First-principles data

r2SCAN gives Pb₃SnSe₃Te(110) surface (No. 99) (slab thickness = 12.6 Å) a calculated minimum direct band gap of 0.690 eV. HSE06 predicts that Pb₆S₂SeTe₃ (No. 12) has a calculated minimum direct band gap of 1.044 eV. sX-LDA gives PbCdSnS₃ (No. 156) a calculated minimum direct band gap of 0.631 eV. HSE06 predicts that ThNiPb (No. 216) has a calculated minimum direct band gap of 0.688 eV and a reciprocal of the direction-averaged inverse hole effective mass of 0.249 m0. HSE06+D3(BJ) gives a 2D form of AsP₃ (No. 6) (3 ML) a calculated minimum direct band gap of 1.395 eV. r2SCAN predicts that ZnAlNO (No. 29) has a calculated minimum direct band gap of 2.744 eV. PBEsol predicts that K₂LiInAs₂ (No. 64) has a calculated minimum direct band gap of 0.712 eV. LDA gives Ca2MoO5 (C2) a calculated minimum direct band gap of 3.057 eV.